First-principles data

formula; symmetry; system; theory; remark; result
KVBr₄Cl₂; #119; -; r2SCAN; doubtful; me* 2.47 m0
ZrTaSnSe₆; #156; -; r2SCAN; -; density of states N(E) averaged over approximately EF ± 0.2 eV 0.293 states/eV per atom
BiInTe₂; #166; -; r2SCAN; -; "G_Hill 22.79 GPa; Hill Young's modulus EH 55.53 GPa; elastic constant C11 68.17 GPa; elastic constant C12 15.61 GPa; elastic constant C13 22.57 GPa; elastic constant C33 42.27 GPa"
NaLi₃Zr₂Se₆; #5; -; r2SCAN; -; ΔHf -1.54 eV per atom
OsRuFe2P8; C2/m; -; LDA; doubtful: it includes the strain energy of another functional's geometry; ΔH_mix relative to RuFeP₄ (P2/m) and OsFeP₄ (P2/m) -0.758 meV per atom
CsKH2; R3m; -; LDA; -; ΔHf -0.28 eV per atom
In2Sb2S3Se3; R3m; -; HSE06+D3(BJ); -; "computed minimum direct band gap 1.350 eV; hole conductivity effective mass (directional harmonic mean) 0.694 m0"
CaAgO2; P4/mmm; -; PBEsol; -; "mass per unit volume 5.663 g/cm^3; average nearest-neighbour interatomic distance 2.185 Å; cell parameter a 4.105 Å; length of lattice vector c 3.131 Å; average nearest-neighbor distance at the 8-coordinate Ca site 2.581 Å"
Ag₂CuGaF₆; #12; -; B1WC; -; computed bandgap energy 2.60 eV
SrMg2As2O8; R-3; -; PBEsol+D3(BJ); -; V/N 11.7 Å^3/atom
Cs2PbBrI3; Immm; +1.6% biaxial strain in the (001) plane, other dimensions held; r2SCAN; -; "total energy per atom referenced to zero strain 2.786 meV per atom; avg. in-plane stress (+ = tension) 0.515 GPa"
BeZn₃Se₄; #6; +0.8% biaxial strain parallel to (010); HSE06; -; computed bandgap energy 2.82 eV
Co₃Ag₂Ni; #12; -; LDA; -; net magnetization 0.93 μB per atom
In₂AlBAs₄; #38; +2.25% biaxial strain parallel to (001); LDA; -; computed bandgap energy 0.00 eV
Cu2CoBr4; I-42m; -; PBEsol+U+SOC; -; computed bandgap energy 1.87 eV
Nb₄CuAg; #99; -; HSEsol; -; "density of states N(E) averaged over approximately EF ± 0.4 eV 0.566 states/eV per atom; ΔH_mix relative to Nb₂Cu (P4/nmm) and Nb₂Ag (P4/nmm) 5.465 meV per atom"
MoRhAl; #107; -; HSEsol; -; V/N 13.8 Å^3/atom
Ag₂CuAl₆; #164; -; PBEsol; -; V/N 17.4 Å^3/atom
ordered Mg₀.₅Cd₀.₅Te; #115; 1.5 GPa; r2SCAN; without LO-TO splitting; highest-frequency Γ mode without LO–TO splitting 268 1/cm
Zn₂SnSe₄; #82; -; r2SCAN; doubtful; "average high-frequency dielectric constant 7.131; static refractive index n(0) averaged over directions 2.670"
CH2ClF; P21; at 1 GPa; rVV10; -; lowest zone-center optical phonon frequency (negative if imaginary) 67.56 1/cm
Ba2Ca3Ge; R-3m; -; PBEsol; -; K0 19 GPa
CsAgAu₂Se₂; #12; -; r2SCAN; without LO-TO splitting; highest-frequency Γ mode without LO–TO splitting 247 1/cm
Zn7Se4S2Te; Cm; -; PBEsol; -; computed bandgap energy 0.88 eV